Zr4CuGa (P4/mcc, #124)
functional: PBEsol
K0: 115 GPa